Crystal, Space group, Case, Functional, Remark, Result
O-bridged dimer structure F–Si(NH)–O–Si(O)–OCH3, -, -, "VASP (PBE, initial state)", -, N 1s core-level shift -0.81 eV; right-atom Si 2p BE shift 0.83 eV
"ZrO2: monoclinic ZrO2 with 1 Nb added, and 1 O and 1 Zr removed, in charge state +1, structure 6c28d2", -, -, r2SCAN, -, energy referenced to the starting point -0.56 eV
rhombohedral PbMg2SnO6, R-3, -, r2SCAN+rVV10, -, total magnetic moment per atom 0.00 μ_B/atom
orthorhombic CsSrPd3Sb3, Pmmm, -, r2SCAN+rVV10, -, enthalpy of formation -0.63 eV per atom
hexagonal VOsB4, P63/mmc, -, r2SCAN, -, enthalpy of formation -0.22 eV per atom
Tm3Ni2In4, P-62m, -, r2SCAN, 4f moments left out, total magnetic moment per atom 0.00 μ_B/atom
ThInPo, I4/mmm, (001) surface, the study of adsorption in BEEF-vdW (on RPBE's structures), -, BEEF-vdW ensemble uncertainty in the C adsorption energy 0.12 eV; standard deviation σ_BEEF of the binding energy of adsorbed CO 0.14 eV; BEEF-vdW ensemble uncertainty in the adsorption energy difference between C and CO 0.22 eV
cubic BeRh2O4, Fd-3m, -, r2SCAN, -, total magnetic moment per atom 0.00 μ_B/atom